Relaxed structures from a DFT study of Ti(NMe2)4 adsorbed on GaN(0001), with OH on three in four of the top Ga atoms and H2O on the rest

They can include metastable forms and reference structures, such as a clean host or a free molecule. Learned potentials proposed many of the starting structures, and made any amorphous part.

A slab (C8Ga48H48N52O12Ti), relaxed in r2SCAN+rVV10 with the first 57 atoms held:
169
Lattice="11.0056 0 0 -5.5028 9.5311 0 0 0 36" pbc="T T F"
H 1.828 0.011 5
H -0.904 1.588 5.001
H 1.827 3.166 5.001
H 7.331 3.188 5
H 4.599 4.765 5.001
H 7.33 6.343 5
H 1.828 6.365 5.001
H -0.904 7.942 5.001
H 1.827 9.52 5.001
N 7.339 0.003 6.021
N 4.586 1.588 5.954
N 10.085 1.588 6.021
N 1.836 3.18 6.021
N 7.339 3.174 6.02
N -0.917 4.766 5.954
N 4.582 4.765 6.021
N -3.667 6.357 6.02
N 1.836 6.351 6.021
N -0.921 7.942 6.021
N 4.586 7.942 5.954
N -3.667 9.528 6.02
Ga 3.708 0.068 6.604
Ga 0.917 1.588 6.64
Ga 6.341 1.589 6.604
Ga 3.708 3.109 6.604
Ga -1.795 3.245 6.604
Ga 0.839 4.766 6.604
Ga 6.42 4.765 6.64
Ga -1.795 6.286 6.604
Ga 3.708 6.422 6.604
Ga 0.917 7.942 6.64
Ga 6.342 7.943 6.604
Ga 3.708 9.463 6.603
N 3.668 0 8.56
N 9.171 0 8.56
N 0.917 1.589 8.56
N 6.42 1.589 8.56
N -1.834 3.177 8.56
N 3.668 3.177 8.56
N 0.917 4.766 8.56
N 6.42 4.766 8.56
N -1.834 6.354 8.56
N 3.668 6.354 8.56
N -4.586 7.943 8.56
N 0.917 7.943 8.56
Ga 1.834 0 9.198
Ga 7.337 0 9.198
Ga -0.917 1.589 9.198
Ga 4.586 1.589 9.198
Ga 1.834 3.177 9.198
Ga 7.337 3.177 9.198
Ga -0.917 4.766 9.198
Ga 4.586 4.766 9.198
Ga -3.668 6.354 9.198
Ga 1.834 6.354 9.198
Ga -0.917 7.943 9.198
Ga 4.586 7.943 9.198
N -0.912 1.603 11.132
N 1.836 3.174 11.143
N 7.336 3.161 11.145
N -0.918 4.773 11.142
N 4.586 4.77 11.142
N 7.337 6.338 11.133
N 1.827 6.356 11.14
N -0.914 7.941 11.143
N 4.585 7.955 11.134
N -3.665 9.526 11.129
N 4.592 1.592 11.157
N 1.823 9.53 11.153
Ga 9.169 0.022 11.77
Ga 0.919 1.575 11.776
Ga 6.42 1.585 11.836
Ga -1.834 3.19 11.797
Ga 3.67 3.179 11.785
Ga 6.427 4.748 11.784
Ga 0.912 4.765 11.787
Ga -1.838 6.357 11.8
Ga 3.663 6.369 11.763
Ga -4.578 7.932 11.763
Ga 0.912 7.938 11.814
Ga -1.834 9.528 11.79
N 9.182 0.042 13.703
N 0.933 1.565 13.706
N -1.833 3.201 13.732
N 6.418 4.727 13.717
N 0.919 4.756 13.734
N -1.854 6.358 13.742
N 3.673 6.391 13.708
N 6.426 7.921 13.693
N -1.841 9.529 13.723
N 6.416 1.572 13.822
N 3.668 3.2 13.751
N 0.913 7.921 13.765
Ga 1.822 3.164 14.301
Ga 4.595 4.794 14.28
Ga 4.601 7.982 14.261
Ga -0.897 1.624 14.36
Ga 4.556 1.581 14.399
Ga 7.357 3.168 14.437
Ga -0.918 4.781 14.403
Ga 1.845 6.337 14.386
Ga 7.317 6.336 14.369
Ga -0.939 7.944 14.398
Ga -3.667 9.508 14.369
Ga 1.86 9.498 14.4
O 4.168 1.675 16.201
O -0.614 1.796 16.171
O 1.842 2.879 16.22
O 7.695 3.39 16.233
O -0.688 5.06 16.203
O 4.586 5.098 16.191
O 2.159 6.118 16.195
O 6.955 6.221 16.178
O -1.03 8.155 16.218
O 4.69 8.227 16.18
O 2.264 9.293 16.189
O -3.946 9.359 16.193
H 2.656 2.302 16.406
H 0.989 2.394 16.437
H 3.712 5.554 16.413
H 5.4 5.671 16.385
H 3.863 8.747 16.415
H 5.552 8.735 16.376
H 7.327 5.377 16.495
H 4.27 0.801 16.608
H 9.621 2.22 16.576
H 1.423 5.631 16.597
H -0.938 7.284 16.633
H 1.643 8.699 16.628
H -3.283 8.754 16.559
H -1.372 4.598 16.705
H 7.108 2.994 16.904
H 6.084 0.513 17.957
H 8.442 1.225 18.09
H 4.226 3.556 18.123
H -2.553 6.245 18.207
H 6.219 7.281 18.333
H 2.947 4.583 18.789
C 5.943 1.052 18.903
H 4.891 1.334 18.973
C 8.199 1.823 18.978
N 6.802 2.222 18.976
H 8.859 2.695 18.989
H 2.895 2.824 19.023
C 3.568 3.695 18.987
H -2.204 4.842 19.24
C -2.776 5.773 19.175
N 6.813 5.526 19.337
C 6.044 6.751 19.277
H 4.977 6.536 19.361
H 6.158 0.339 19.716
H 8.444 1.21 19.86
Ti 6.21 3.813 19.947
H -2.394 6.445 19.959
H 6.318 7.435 20.096
N 4.331 3.828 20.209
H 2.86 4.829 21.339
C 3.507 3.94 21.386
H 2.847 3.067 21.5
H 6.55 1.628 21.717
N 6.953 3.69 21.697
H 7.456 5.696 22.003
H 4.132 4.02 22.276
C 6.977 2.403 22.359
C 7.504 4.738 22.522
H 8.001 2.098 22.621
H -2.452 4.538 22.785
H 6.394 2.422 23.292
H 6.95 4.835 23.468

A slab (C8Ga48H48N52O12Ti), relaxed in r2SCAN+rVV10 with the first 57 atoms held:
169
Lattice="11.0056 0 0 -5.5028 9.5311 0 0 0 36" pbc="T T F"
H 1.828 0.011 5
H -0.904 1.588 5.001
H 1.827 3.166 5.001
H 7.331 3.188 5
H 4.599 4.765 5.001
H 7.33 6.343 5
H 1.828 6.365 5.001
H -0.904 7.942 5.001
H 1.827 9.52 5.001
N 7.339 0.003 6.021
N 4.586 1.588 5.954
N 10.085 1.588 6.021
N 1.836 3.18 6.021
N 7.339 3.174 6.02
N -0.917 4.766 5.954
N 4.582 4.765 6.021
N -3.667 6.357 6.02
N 1.836 6.351 6.021
N -0.921 7.942 6.021
N 4.586 7.942 5.954
N -3.667 9.528 6.02
Ga 3.708 0.068 6.604
Ga 0.917 1.588 6.64
Ga 6.341 1.589 6.604
Ga 3.708 3.109 6.604
Ga -1.795 3.245 6.604
Ga 0.839 4.766 6.604
Ga 6.42 4.765 6.64
Ga -1.795 6.286 6.604
Ga 3.708 6.422 6.604
Ga 0.917 7.942 6.64
Ga 6.342 7.943 6.604
Ga 3.708 9.463 6.603
N 3.668 0 8.56
N 9.171 0 8.56
N 0.917 1.589 8.56
N 6.42 1.589 8.56
N -1.834 3.177 8.56
N 3.668 3.177 8.56
N 0.917 4.766 8.56
N 6.42 4.766 8.56
N -1.834 6.354 8.56
N 3.668 6.354 8.56
N -4.586 7.943 8.56
N 0.917 7.943 8.56
Ga 1.834 0 9.198
Ga 7.337 0 9.198
Ga -0.917 1.589 9.198
Ga 4.586 1.589 9.198
Ga 1.834 3.177 9.198
Ga 7.337 3.177 9.198
Ga -0.917 4.766 9.198
Ga 4.586 4.766 9.198
Ga -3.668 6.354 9.198
Ga 1.834 6.354 9.198
Ga -0.917 7.943 9.198
Ga 4.586 7.943 9.198
N -0.913 1.603 11.133
N 1.836 3.174 11.143
N 7.337 3.163 11.145
N -0.917 4.775 11.142
N 4.585 4.769 11.14
N 7.34 6.34 11.134
N 1.828 6.355 11.142
N -0.913 7.941 11.145
N 4.584 7.956 11.135
N -3.666 9.525 11.13
N 4.59 1.591 11.153
N 1.825 9.529 11.15
Ga 9.169 0.023 11.773
Ga 0.919 1.576 11.777
Ga 6.418 1.583 11.825
Ga -1.83 3.192 11.796
Ga 3.671 3.177 11.785
Ga 0.911 4.764 11.791
Ga 6.426 4.752 11.78
Ga -1.836 6.357 11.807
Ga 3.664 6.368 11.762
Ga -4.579 7.932 11.764
Ga 0.914 7.938 11.813
Ga -1.834 9.528 11.79
N 9.181 0.043 13.71
N 0.932 1.565 13.707
N -1.829 3.205 13.734
N 6.417 4.734 13.711
N 0.917 4.753 13.739
N 3.676 6.387 13.707
N 6.423 7.92 13.697
N -1.842 9.529 13.723
N 6.412 1.57 13.8
N 3.671 3.197 13.752
N -1.852 6.358 13.752
N 0.918 7.923 13.762
Ga 1.825 3.161 14.304
Ga 4.596 4.791 14.284
Ga 4.598 7.98 14.261
Ga -0.898 1.628 14.366
Ga 4.56 1.578 14.399
Ga 7.353 3.165 14.398
Ga -0.918 4.78 14.424
Ga 1.847 6.338 14.38
Ga 7.316 6.338 14.376
Ga -0.932 7.946 14.398
Ga -3.668 9.507 14.367
Ga 1.856 9.505 14.402
O 4.228 1.655 16.215
O -0.575 1.814 16.166
O 1.879 2.862 16.219
O 7.614 3.344 16.211
O -0.641 5.086 16.211
O 4.564 5.069 16.204
O 2.18 6.117 16.182
O 6.977 6.206 16.191
O -0.984 8.2 16.214
O 4.667 8.219 16.187
O -3.952 9.349 16.189
O 2.24 9.364 16.2
H 2.699 2.299 16.413
H 1.028 2.376 16.441
H 3.681 5.529 16.407
H 5.362 5.646 16.407
H 3.844 8.738 16.427
H 5.528 8.723 16.387
H 7.349 5.351 16.474
H 4.298 0.76 16.585
H 9.692 2.241 16.623
H 1.423 5.673 16.593
H -3.297 8.741 16.563
H 6.971 2.864 16.746
H -0.901 7.343 16.657
H 1.556 8.874 16.673
H -1.287 4.705 16.822
H -2.413 6.708 18.125
H 9.056 0.776 18.197
H 0.545 0.81 18.3
H 0.794 4.399 18.263
H 6.895 4.893 18.499
H 1.661 5.816 18.884
H -0.819 6.551 18.902
H 2.389 4.2 18.997
C -1.889 6.372 19.032
C 1.441 4.754 19.077
C 9.07 1.169 19.223
C 0.459 1.22 19.316
N -2.143 4.971 19.302
H 8.153 1.749 19.363
C 7.443 4.713 19.435
H 1.329 1.852 19.506
N -0.764 1.977 19.484
H 7.258 3.677 19.729
H 9.02 0.306 19.906
H -2.239 7.018 19.856
H 0.501 0.373 20.018
Ti -0.906 3.754 20.184
H 6.986 5.359 20.202
N 0.8 4.562 20.359
H 1.83 6.08 21.396
H 2.555 4.471 21.522
C 1.596 5.008 21.472
N -1.576 3.519 21.953
H -2.009 5.572 22.055
H 9.721 1.461 22.163
H 1.06 4.838 22.406
C 9.318 2.304 22.724
C -2.099 4.667 22.663
H 7.844 4.537 22.92
H 8.271 2.082 22.98
H -1.556 4.84 23.604
H -1.136 2.379 23.673

A slab (C8Ga48H48N52O12Ti), relaxed in r2SCAN+rVV10 with the first 57 atoms held:
169
Lattice="11.0056 0 0 -5.5028 9.5311 0 0 0 36" pbc="T T F"
H 1.828 0.011 5
H -0.904 1.588 5.001
H 1.827 3.166 5.001
H 7.331 3.188 5
H 4.599 4.765 5.001
H 7.33 6.343 5
H 1.828 6.365 5.001
H -0.904 7.942 5.001
H 1.827 9.52 5.001
N 7.339 0.003 6.021
N 4.586 1.588 5.954
N 10.085 1.588 6.021
N 1.836 3.18 6.021
N 7.339 3.174 6.02
N -0.917 4.766 5.954
N 4.582 4.765 6.021
N -3.667 6.357 6.02
N 1.836 6.351 6.021
N -0.921 7.942 6.021
N 4.586 7.942 5.954
N -3.667 9.528 6.02
Ga 3.708 0.068 6.604
Ga 0.917 1.588 6.64
Ga 6.341 1.589 6.604
Ga 3.708 3.109 6.604
Ga -1.795 3.245 6.604
Ga 0.839 4.766 6.604
Ga 6.42 4.765 6.64
Ga -1.795 6.286 6.604
Ga 3.708 6.422 6.604
Ga 0.917 7.942 6.64
Ga 6.342 7.943 6.604
Ga 3.708 9.463 6.603
N 3.668 0 8.56
N 9.171 0 8.56
N 0.917 1.589 8.56
N 6.42 1.589 8.56
N -1.834 3.177 8.56
N 3.668 3.177 8.56
N 0.917 4.766 8.56
N 6.42 4.766 8.56
N -1.834 6.354 8.56
N 3.668 6.354 8.56
N -4.586 7.943 8.56
N 0.917 7.943 8.56
Ga 1.834 0 9.198
Ga 7.337 0 9.198
Ga -0.917 1.589 9.198
Ga 4.586 1.589 9.198
Ga 1.834 3.177 9.198
Ga 7.337 3.177 9.198
Ga -0.917 4.766 9.198
Ga 4.586 4.766 9.198
Ga -3.668 6.354 9.198
Ga 1.834 6.354 9.198
Ga -0.917 7.943 9.198
Ga 4.586 7.943 9.198
N -0.912 1.601 11.131
N 1.836 3.173 11.142
N 7.334 3.162 11.145
N -0.918 4.775 11.14
N 4.588 4.769 11.143
N 7.337 6.338 11.134
N 1.828 6.357 11.14
N -0.913 7.94 11.144
N 4.585 7.955 11.136
N -3.667 9.523 11.129
N 4.59 1.59 11.155
N 1.823 9.53 11.153
Ga 9.168 0.022 11.772
Ga 0.92 1.574 11.776
Ga 6.418 1.585 11.832
Ga -1.833 3.189 11.789
Ga 3.67 3.178 11.784
Ga 0.912 4.765 11.784
Ga 6.428 4.75 11.79
Ga -1.839 6.357 11.803
Ga 3.664 6.367 11.763
Ga -4.579 7.929 11.768
Ga 0.913 7.939 11.816
Ga -1.836 9.526 11.788
N 9.181 0.043 13.708
N 0.934 1.564 13.706
N -1.832 3.2 13.719
N 6.421 4.728 13.726
N 0.919 4.756 13.729
N -1.857 6.358 13.745
N 3.673 6.387 13.707
N 6.424 7.915 13.701
N -1.847 9.524 13.72
N 6.409 1.572 13.815
N 3.668 3.199 13.75
N 0.915 7.923 13.769
Ga 1.821 3.165 14.301
Ga 4.596 4.791 14.284
Ga 4.597 7.979 14.261
Ga -0.897 1.629 14.358
Ga 4.549 1.577 14.393
Ga 7.359 3.161 14.425
Ga -0.921 4.777 14.397
Ga 1.845 6.336 14.385
Ga 7.317 6.334 14.391
Ga -0.938 7.943 14.396
Ga -3.671 9.505 14.372
Ga 1.857 9.505 14.403
O 4.138 1.622 16.193
O -0.605 1.852 16.164
O 1.847 2.888 16.218
O 7.711 3.381 16.217
O -0.682 5.08 16.188
O 4.563 5.081 16.198
O 2.174 6.116 16.189
O 6.971 6.217 16.21
O -1.024 8.176 16.214
O 4.66 8.227 16.182
O -3.98 9.355 16.195
O 2.261 9.385 16.198
H 2.652 2.299 16.403
H 0.983 2.418 16.434
H 3.682 5.544 16.404
H 5.372 5.646 16.405
H 3.833 8.747 16.413
H 5.523 8.739 16.376
H 4.172 0.719 16.548
H 7.372 5.382 16.514
H 9.646 2.322 16.552
H 1.429 5.648 16.598
H -0.948 7.311 16.642
H -3.357 8.713 16.566
H -1.263 4.536 16.737
H 1.579 8.924 16.7
H 7.295 2.803 16.876
H 5.214 3.109 17.889
H 5.716 0.674 18.01
H 9.278 0.741 18.158
H 0.442 4.377 18.323
H -1.638 5.858 18.378
H 10.824 0.213 18.826
C 5.758 3.24 18.832
H 6.215 4.233 18.818
C 9.742 0.255 19.024
C 6.176 0.882 18.984
N 6.764 2.208 19.021
H 3.863 8.751 19.053
H 6.932 0.118 19.175
H 0.375 2.827 19.176
C 0.043 3.866 19.21
N -1.404 3.935 19.259
C -1.884 5.303 19.295
H -2.971 5.334 19.412
H 5.012 3.225 19.643
H 5.384 0.771 19.742
Ti 8.434 2.553 19.942
H 0.501 4.343 20.092
H -1.446 5.86 20.138
N 9.433 0.97 20.242
H 0.051 0.264 21.384
C 9.96 0.342 21.426
H 4.066 8.852 21.548
H 6.049 2.232 21.677
N 7.93 3.158 21.679
H -1.273 4.176 22.012
H 9.691 0.921 22.309
C 6.675 2.847 22.325
C -2.217 3.964 22.517
H 6.113 3.759 22.577
H -2.689 4.923 22.778
H 6.835 2.297 23.264
H -1.986 3.451 23.462

A slab (C8Ga48H48N52O12Ti), relaxed in r2SCAN+rVV10 with the first 57 atoms held:
169
Lattice="11.0056 0 0 -5.5028 9.5311 0 0 0 36" pbc="T T F"
H 1.828 0.011 5
H -0.904 1.588 5.001
H 1.827 3.166 5.001
H 7.331 3.188 5
H 4.599 4.765 5.001
H 7.33 6.343 5
H 1.828 6.365 5.001
H -0.904 7.942 5.001
H 1.827 9.52 5.001
N 7.339 0.003 6.021
N 4.586 1.588 5.954
N 10.085 1.588 6.021
N 1.836 3.18 6.021
N 7.339 3.174 6.02
N -0.917 4.766 5.954
N 4.582 4.765 6.021
N -3.667 6.357 6.02
N 1.836 6.351 6.021
N -0.921 7.942 6.021
N 4.586 7.942 5.954
N -3.667 9.528 6.02
Ga 3.708 0.068 6.604
Ga 0.917 1.588 6.64
Ga 6.341 1.589 6.604
Ga 3.708 3.109 6.604
Ga -1.795 3.245 6.604
Ga 0.839 4.766 6.604
Ga 6.42 4.765 6.64
Ga -1.795 6.286 6.604
Ga 3.708 6.422 6.604
Ga 0.917 7.942 6.64
Ga 6.342 7.943 6.604
Ga 3.708 9.463 6.603
N 3.668 0 8.56
N 9.171 0 8.56
N 0.917 1.589 8.56
N 6.42 1.589 8.56
N -1.834 3.177 8.56
N 3.668 3.177 8.56
N 0.917 4.766 8.56
N 6.42 4.766 8.56
N -1.834 6.354 8.56
N 3.668 6.354 8.56
N -4.586 7.943 8.56
N 0.917 7.943 8.56
Ga 1.834 0 9.198
Ga 7.337 0 9.198
Ga -0.917 1.589 9.198
Ga 4.586 1.589 9.198
Ga 1.834 3.177 9.198
Ga 7.337 3.177 9.198
Ga -0.917 4.766 9.198
Ga 4.586 4.766 9.198
Ga -3.668 6.354 9.198
Ga 1.834 6.354 9.198
Ga -0.917 7.943 9.198
Ga 4.586 7.943 9.198
N -0.913 1.603 11.133
N 1.836 3.173 11.143
N 7.334 3.163 11.14
N -0.916 4.776 11.141
N 4.586 4.77 11.141
N 7.341 6.343 11.135
N 1.827 6.355 11.142
N -0.912 7.942 11.147
N 4.584 7.954 11.136
N -3.668 9.525 11.132
N 1.824 9.526 11.149
N 4.587 1.589 11.152
Ga 9.167 0.021 11.771
Ga 0.918 1.576 11.778
Ga 6.416 1.581 11.819
Ga -1.834 3.193 11.789
Ga 3.672 3.178 11.783
Ga 0.913 4.763 11.791
Ga 6.428 4.754 11.779
Ga -1.835 6.358 11.807
Ga 3.663 6.367 11.765
Ga 0.915 7.937 11.819
Ga 6.425 7.931 11.77
Ga -1.837 9.527 11.793
N 9.178 0.041 13.708
N 0.93 1.568 13.711
N -1.838 3.208 13.719
N 3.673 3.196 13.75
N 0.919 4.748 13.74
N 6.422 4.737 13.709
N 3.672 6.385 13.709
N 6.42 7.919 13.706
N -1.849 9.528 13.729
N 6.408 1.566 13.786
N -1.848 6.361 13.753
N 0.919 7.92 13.772
Ga 1.829 3.161 14.303
Ga 4.602 4.791 14.279
Ga 4.591 7.978 14.268
Ga -0.906 1.632 14.352
Ga 4.562 1.578 14.39
Ga 7.348 3.163 14.396
Ga -0.923 4.777 14.413
Ga 1.843 6.33 14.398
Ga 7.323 6.336 14.377
Ga -0.932 7.948 14.402
Ga -3.676 9.508 14.374
Ga 1.855 9.51 14.401
O -0.655 1.901 16.15
O 4.237 1.654 16.213
O 1.936 2.87 16.226
O 7.56 3.255 16.214
O -0.783 5.145 16.202
O 4.63 5.067 16.191
O 2.255 6.122 16.181
O 6.984 6.238 16.197
O -0.99 8.193 16.221
O 4.641 8.247 16.192
O -3.983 9.395 16.199
O 2.228 9.401 16.203
H 2.781 2.316 16.396
H 3.763 5.549 16.403
H 5.458 5.624 16.379
H 3.809 8.759 16.423
H 5.491 8.767 16.388
H 9.522 2.222 16.54
H 1.126 2.367 16.493
H 7.467 5.468 16.54
H 4.279 0.755 16.577
H -3.369 8.75 16.58
H 6.873 2.775 16.691
H 1.526 5.783 16.723
H -0.925 7.332 16.659
H 1.525 8.948 16.685
H -0.703 4.367 16.771
H -1.909 5.869 18.129
H 1.942 7.603 18.245
H 0.174 1.523 18.369
H 8.779 2.008 18.461
H 3.186 5.506 18.542
H -2.401 7.451 18.75
H 0.299 7.752 18.915
H -3.461 6.047 18.963
C -2.409 6.371 18.967
C 1.299 7.353 19.101
H 1.312 2.584 19.21
C 0.306 2.159 19.254
C 8.968 2.655 19.33
N -0.698 3.206 19.315
H 8.222 3.452 19.323
N 1.253 5.919 19.306
C 2.586 5.369 19.451
H 2.551 4.298 19.665
H 1.716 7.879 19.976
H 0.259 1.504 20.138
Ti -0.241 4.936 20.05
H 8.795 2.032 20.223
N -1.755 6.065 20.22
H 3.133 5.853 20.276
H -2.418 7.773 21.261
C -2.397 6.677 21.356
H -3.441 6.343 21.456
N 0.281 4.563 21.846
H -0.751 2.746 22.012
H 1.388 6.337 22.025
H -1.865 6.421 22.272
C -0.12 3.405 22.611
C 1.107 5.464 22.618
H 0.75 2.826 22.955
H 2.03 4.974 22.963
H -0.688 3.696 23.507
H 0.578 5.821 23.515

A slab (C8Ga48H48N52O12Ti), relaxed in r2SCAN+rVV10 with the first 57 atoms held:
169
Lattice="11.0056 0 0 -5.5028 9.5311 0 0 0 36" pbc="T T F"
H 1.828 0.011 5
H -0.904 1.588 5.001
H 1.827 3.166 5.001
H 7.331 3.188 5
H 4.599 4.765 5.001
H 7.33 6.343 5
H 1.828 6.365 5.001
H -0.904 7.942 5.001
H 1.827 9.52 5.001
N 7.339 0.003 6.021
N 4.586 1.588 5.954
N 10.085 1.588 6.021
N 1.836 3.18 6.021
N 7.339 3.174 6.02
N -0.917 4.766 5.954
N 4.582 4.765 6.021
N -3.667 6.357 6.02
N 1.836 6.351 6.021
N -0.921 7.942 6.021
N 4.586 7.942 5.954
N -3.667 9.528 6.02
Ga 3.708 0.068 6.604
Ga 0.917 1.588 6.64
Ga 6.341 1.589 6.604
Ga 3.708 3.109 6.604
Ga -1.795 3.245 6.604
Ga 0.839 4.766 6.604
Ga 6.42 4.765 6.64
Ga -1.795 6.286 6.604
Ga 3.708 6.422 6.604
Ga 0.917 7.942 6.64
Ga 6.342 7.943 6.604
Ga 3.708 9.463 6.603
N 3.668 0 8.56
N 9.171 0 8.56
N 0.917 1.589 8.56
N 6.42 1.589 8.56
N -1.834 3.177 8.56
N 3.668 3.177 8.56
N 0.917 4.766 8.56
N 6.42 4.766 8.56
N -1.834 6.354 8.56
N 3.668 6.354 8.56
N -4.586 7.943 8.56
N 0.917 7.943 8.56
Ga 1.834 0 9.198
Ga 7.337 0 9.198
Ga -0.917 1.589 9.198
Ga 4.586 1.589 9.198
Ga 1.834 3.177 9.198
Ga 7.337 3.177 9.198
Ga -0.917 4.766 9.198
Ga 4.586 4.766 9.198
Ga -3.668 6.354 9.198
Ga 1.834 6.354 9.198
Ga -0.917 7.943 9.198
Ga 4.586 7.943 9.198
N 4.593 1.598 11.145
N 10.083 1.586 11.148
N 1.838 3.167 11.143
N 7.328 3.17 11.149
N -0.919 4.763 11.135
N 4.584 4.774 11.137
N 7.342 6.344 11.123
N 1.823 6.356 11.141
N -0.903 7.95 11.139
N 4.581 7.961 11.15
N -3.669 9.528 11.124
N 1.84 9.529 11.158
Ga 3.666 0.008 11.77
Ga 9.166 0.012 11.837
Ga 0.913 1.571 11.78
Ga 6.419 1.575 11.821
Ga 3.677 3.183 11.783
Ga 9.167 3.18 11.792
Ga 0.911 4.757 11.774
Ga 6.42 4.769 11.784
Ga -1.83 6.359 11.77
Ga 3.661 6.368 11.769
Ga -4.576 7.931 11.768
Ga 0.925 7.947 11.817
N 3.662 0.019 13.692
N 0.921 1.558 13.713
N 9.158 3.19 13.729
N 0.912 4.735 13.719
N 6.407 4.775 13.719
N -1.823 6.368 13.697
N 3.654 6.378 13.703
N -4.56 7.915 13.686
N 9.172 0.024 13.832
N 6.411 1.556 13.783
N 3.68 3.203 13.751
N 0.934 7.938 13.776
Ga 1.832 3.151 14.286
Ga 4.591 4.801 14.314
Ga 4.623 7.937 14.329
Ga -0.934 7.962 14.319
Ga -0.898 1.635 14.409
Ga 4.567 1.587 14.389
Ga 7.316 3.175 14.359
Ga -0.926 4.784 14.358
Ga -3.645 6.346 14.388
Ga 1.831 6.328 14.36
Ga -3.663 9.502 14.361
Ga 1.836 9.518 14.5
O 7.198 3.403 16.148
O 4.867 7.696 16.15
O -1.012 8.269 16.14
O 4.189 1.649 16.206
O -0.627 1.941 16.219
O 1.917 2.853 16.206
O -0.781 4.915 16.195
O 4.392 5.147 16.229
O 1.973 5.997 16.185
O -3.451 6.152 16.208
O -3.823 9.326 16.188
H 4.754 6.093 16.339
H 5.739 8.106 16.35
H 1.085 2.34 16.418
H 2.76 2.281 16.361
H -0.993 2.817 16.431
H 3.392 5.329 16.353
H 7.248 5.252 16.429
O 1.67 9.439 16.39
H -1.633 5.288 16.485
H 1.177 5.505 16.453
H -3.055 8.814 16.484
H 0.784 9.034 16.497
H 4.221 0.743 16.552
H -1.017 7.431 16.614
H 7.12 2.605 16.692
H 3.846 8.656 17.37
H 0.817 7.077 17.866
H 8.402 3.819 18.048
H -0.401 0.868 18.244
H 5.961 3.781 18.317
H -0.863 7.119 18.441
N 3.749 8.797 18.386
H 2.856 6.889 18.546
H 5.159 2.259 18.622
H 5.848 8.853 18.63
N 7.263 2.174 18.684
H 4.617 6.894 18.676
C 0.173 7.385 18.691
Ti 7.404 0.278 18.8
H 9.345 2.511 18.756
C 8.404 3.06 18.836
C 4.978 9.487 18.825
C 6.009 2.871 18.925
C 3.707 7.434 18.952
N 0.291 8.803 18.952
H -1.728 9.34 19.227
H 0.428 6.779 19.577
H 8.381 3.575 19.806
C -0.787 9.281 19.793
H 10.419 0.167 19.892
H 5.905 3.15 19.985
H 3.634 7.492 20.037
H 4.936 0.741 20.193
H -0.952 8.608 20.646
N 7.771 0.18 20.714
H 8.931 1.935 20.899
H 1.335 7.844 21.03
C 8.492 1.151 21.508
C 1.848 8.63 21.58
H 9.308 0.674 22.074
H 2.708 8.173 22.096
H 7.834 1.628 22.252
H 1.172 8.993 22.369
